DFT results

At the LDA level, the (0 0 1) surface plane of YCu4 (I4/mmm) (thickness t = 6.7 Å) (remark: doubtful: it includes the strain energy of another functional's geometry) shows a surface energy σ of 1.68 J/m².
At the OFR2 level, Ni4CuAuAl10 (C2) shows a density of states N(E) averaged over approximately E_F ± 0.4 eV of 0.307 states/eV per atom.
At the MS1 level, the (1 1 0) surface plane of RbTlS (C2/m) (thickness t = 16.8 Å) shows a conduction band minimum below the vacuum level of 2.14 eV.
At the PBE0 level, a P substitutional on S (PS) (site 2 of 3) in K3HWOS4 (Pmn2_1) (on 1 of 16 sublattice sites) shows a calculated maximum gap around the Fermi energy of 2.341 eV, a calculated HOMO-LUMO gap of 2.341 eV, a total magnetic moment per cell of 1 μB and a largest local spin magnetic moment μ_spin of 0.114 μB.
At the HSE06 level, the (11-20) surface of CsCaInBr6 (P312) (10.8 Å film) shows a calculated lowest direct bandgap of 3.591 eV.
According to r2SCAN, the (0001) surface plane of Mo3InS3 (P6_3/m) (thickness t = 11.1 Å) (remark: doubtful: the cells may differ in a second way, such as a distortion that only some of them made, so their differences needn't come from the stated change) has a vacuum work function of 4.64 eV.
According to HSE06, the (0 1 0) surface plane of In2PSb (P2_1/m) (thickness t = 11.0 Å) has a density of states N(E) averaged over approximately E_F ± 0.2 eV of 0.299 states/eV per atom.
At the HSE06 level, Cd substituting for Sn in LiNbO3-type ZnSnO3 (R3c) (1 in 8) shows a calculated maximum gap around the Fermi energy of 1.916 eV, a calculated HOMO-LUMO gap of 1.051 eV, a total magnetic moment per cell of 2 μB and a largest local spin magnetic moment μ_spin of 0.369 μB. When undoped ZnSnO3 (R3c) is measured, the band gap is 3.4 eV.
According to PBEsol, Zr2ZnIn (P4/mmm) has a density of states N(E) averaged over approximately E_F ± 0.4 eV of 0.801 states/eV per atom.
According to PBEsol, the (010) surface of Au8CuGe2 (C2/m) (5.3 Å film) has a surface energy σ of 0.93 J/m².
According to optB86b-vdW, FeW7B4 (Amm2) (far configuration) has a density of states N(E) averaged over approximately E_F ± 0.4 eV of 0.593 states/eV per atom, a spin polarization ratio near the Fermi energy of -9.86 %, a total magnetic moment per cell of 2.718 μB and a largest local spin magnetic moment μ_spin of 1.292 μB.
At the PBEsol+D3 level, Si substituting for Ga (site 2 of 3) in Ga7AlAs8 (Fmm2) (1 in 14) (remark: doubtful: it includes the strain energy of another functional's geometry) shows a ΔE_sub of 1.11 eV.
At the MS-B86bl level, UOSe (P4/nmm) (remark: doubtful) shows a density of states N(E) averaged over approximately E_F ± 0.4 eV of 1.687 states/eV per atom and a spin polarization ratio near the Fermi energy of 97.41 %.
According to PBEsol, an Y substitutional on Sc (YSc) (site 3 of 4) in Sc5Ga3 (C2/m) (on 1 of 20 sublattice sites) has a ΔE_sub of 0.03 eV.
According to r2SCAN, a Ge substitutional on As (GeAs) in In3AlP2As2 (Amm2) (on 1 of 8 sublattice sites) has a ΔE_sub of 1.72 eV.
At the WC level, the (11-20) surface plane of GeHfO3 (R3m) (thickness t = 11.5 Å) (remark: doubtful: it includes the strain energy of another functional's geometry) shows a surface energy σ of 1.01 J/m².